DFT results

compound, space group, system, functional, remark, result
Cu2PtMn (100) surface, I4/mmm, t_film = 3.7 Å, PBEsol+DMFT, -, largest long-lived d-shell local moment in the paramagnetic state 4.119 μ_B; largest instantaneous d-electron local moment 4.181 μ_B
BiSb5Se3Te6, P3m1, "neutral Bi-on-Se antisite (next to 6 Sb), 45-atom cell", CAM-B3LYP, doubtful, cell spin magnetic moment 0.500 μ_B; maximum spin magnetic moment on a single atom 0.097 μ_B
SnHfS4, P-3m1, -, DD-RSH-CAM, -, calculated widest band gap in the vicinity of the Fermi level 2.084 eV; calculated energy gap between occupied and unoccupied states 2.084 eV
CuY2As2, P63/mmc, -, vdW-DF3-opt1, -, D(E) averaged from about 0.4 eV below to about 0.4 eV above EF 0.315 states/eV per atom
AlZn2AgSe4, I-42m, "Ni(Al) defect, 1 of 5 replaced", AM05, doubtful: it includes the strain energy of another functional's geometry, substitution energy E_sub 2.76 eV
AlIn4P4As (100) surface, I-4m2, t_film = 6.2 Å, HSE03, -, valence band maximum below the vacuum level 5.37 eV
Zr2PdCo3Si4, C222, -, TPSS, -, calculated E_gap 0.00 eV
Ga4PtIr3Sr2, P-4m2, "Si(Ga) defect (site 1 of 3), 1 of 16 replaced", r2SCAN, -, "cell parameter a 4.296 Å; cell parameter along the c axis 10.30 Å; doped-site bond distance d_avg, averaged over the 4 nearest neighbours 2.404 Å; relative change in volume per atom -0.345 %"